Simulation summary

Q: What does dielectric-dependent range-separated hybrid r2SCAN give for an in-plane N_Te–N_Te neighbour pair in unsupported monolayer 2H-MoTe2 (remark: the defect holds the carrier little better than the perfect sheet does; a charge is only barely stable; such values missed their lab check)?
A: The transition level above valence band (-1/-2) is 1.78 eV, the transition level below conduction band (-1/-2) is 0.13 eV and the transition level relative to the vacuum level (-1/-2) is -3.62 eV.

Task: estimate the DD-r2SCAN result for an aluminum–vacancy defect pair (Al_Ge–V_O) in α-quartz germanium dioxide (lowest-energy structure taken separately for each charge) (remark: not checked against measurements).
Answer: transition level above valence band (+1/0) 4.56 eV, pressure coefficient of the transition level's height above the valence band (+1/0) 87 meV/GPa and pressure coefficient of the transition level's depth below the conduction band (+1/0) -40 meV/GPa

Q: What does DD-r2SCAN give for a gold–manganese defect pair (Au_Si–Mn_i) in silicon (total spin moment of 4 μB in the 0 charge state and 5 μB in the -1 charge state)?
A: The transition level above valence band (0/-1) is 0.82 eV and the transition level below conduction band (0/-1) is 0.33 eV.

Q: What does HSE06 give for a rhodium substitutional on aluminum (Rh_Al) in yttrium aluminum garnet (YAG) (at the 16a Wyckoff position with 6 O nearest neighbours, average distance 1.92 Å) (remark: less sure for a partly filled d or f shell; the host's gap may be too narrow)?
A: The transition level above valence band (+2/+1) is 0.55 eV, the transition level below conduction band (+2/+1) is 5.73 eV, the transition level above valence band (+1/0) is 1.82 eV, the transition level below conduction band (+1/0) is 4.46 eV, the transition level above valence band (0/-1) is 4.93 eV and the transition level below conduction band (0/-1) is 1.36 eV.

Q: What does r2SCAN give for F on O's site next to a vacancy of Zr in ZrSiO4 (I41/amd) (in its lowest form at each charge) (remark: not checked against measurements)?
A: The transition level above valence band (-1/-3) is 0.97 eV, the pressure coefficient of the transition level's height above the valence band (-1/-3) is 16 meV/GPa and the pressure coefficient of the transition level's depth below the conduction band (-1/-3) is 12 meV/GPa.

Task: estimate the G0W0 from r2SCAN + r2SCAN relaxation energies result for Pb on Sc's site in cubic Sc2O3 (Ia-3) (on the 8a site with 6 O neighbours at a mean 2.12 Å) (remark: spin-orbit coupling matters here, and is left out; the host's gap may be too narrow; not converged with the cell's size; not checked against measurements).
Answer: transition level above valence band (+1/-1) 3.01 eV

Task: estimate the G0W0 from r2SCAN + r2SCAN relaxation energies result for a nitrogen substitutional on oxygen (N_O) in rhombohedral lanthanum aluminate (remark: r2SCAN misplaces the host's 4f levels; the host's gap may be too narrow; not converged with the cell's size; not checked against measurements).
Answer: transition level above valence band (0/-1) 2.16 eV

Q: What does DD-RSH-CAM + a hydrogenic model with r2SCAN's band mass give for a scandium substitutional on cadmium (Sc_Cd) in wurtzite cadmium selenide (P6_3mc) (remark: spin-orbit coupling matters here, and is left out; less sure for a partly filled d or f shell; this method missed its lab check)?
A: The transition level above valence band (+1/0) is 2.09 eV and the transition level below conduction band (+1/0) is 0.02 eV.

Task: estimate the HSE06 result for a gallium–vacancy defect pair (Ga_Al–V_N) in aluminum nitride (total spin moment of 1 μB in the +2 charge state and 0 μB in the +1 charge state).
Answer: transition level above valence band (+2/+1) 0.85 eV and transition level below conduction band (+2/+1) 4.75 eV

Q: What does r2SCAN with HSE06 band edges give for a niobium substitutional on aluminum (Nb_Al) in Al3As4In (P-43m) (alloy with ordered site occupancies) (remark: less sure for a partly filled d or f shell)?
A: The transition level above valence band (+1/0) is 0.81 eV and the transition level below conduction band (+1/0) is 1.34 eV.

Task: estimate the DD-r2SCAN result for a carbon–copper defect pair (C_O–Cu_i) in low quartz (silica) (spin magnetic moments of 1 and 0 μB in charge states -2 and -3, respectively, metastable in charge state -2) (remark: one charge is never the lowest (negative U); an unsure charge correction).
Answer: transition level above valence band (-2/-3) 7.67 eV and transition level below conduction band (-2/-3) 2.91 eV

Q: What does DD-RSH-CAM give for a cobalt substitutional on lanthanum (Co_La) in A-lanthanum oxide (remark: less sure for a partly filled d or f shell; r2SCAN misplaces the host's 4f levels; the host's gap may be too wide; this method missed its lab check)?
A: The transition level above valence band (+3/0) is 1.74 eV, the transition level below conduction band (+3/0) is 4.49 eV, the transition level above valence band (0/-1) is 2.70 eV, the transition level below conduction band (0/-1) is 3.53 eV, the transition level above valence band (-1/-4) is 5.69 eV and the transition level below conduction band (-1/-4) is 0.54 eV.

Task: estimate the HSE06 result for a lithium–zinc defect pair (Li_Ga–Zn_Ga) in gallium nitride (total spin moment of 2 μB in the -1 charge state and 1 μB in the -2 charge state) (remark: the pair isn't bound at some charges).
Answer: transition level above valence band (-1/-2) 1.03 eV and transition level below conduction band (-1/-2) 2.19 eV

Q: What does r2SCAN give for Re on Ti's site in rutile TiO2 (P42/mnm) (net spin 2 μB at charge +1 and 3 μB at charge 0, in a metastable form at charge +1) (remark: depends on the cell's size; this method missed its lab check)?
A: The transition level above valence band (+1/0) is 1.71 eV and the transition level below conduction band (+1/0) is 0.51 eV.

Q: What does HSE06 give for a niobium substitutional on hafnium (Nb_Hf) in monoclinic hafnium oxide (P2_1/c) (lowest-energy structure taken separately for each charge) (remark: not checked against measurements)?
A: The transition level above valence band (0/-1) is 4.51 eV, the pressure coefficient of the transition level's height above the valence band (0/-1) is 21 meV/GPa and the pressure coefficient of the transition level's depth below the conduction band (0/-1) is -21 meV/GPa.

Q: What does HISS give for a scandium–scandium defect pair (Sc_Si–Sc_Si) in 4H-silicon carbide (P6_3mc) (both on k sites of Si, spin moment 1 μB in charge state -1 and 0 μB in charge state -2) (remark: the pair isn't bound at some charges; this method missed its lab check)?
A: The transition level above valence band (-1/-2) is 1.23 eV and the transition level below conduction band (-1/-2) is 2.46 eV.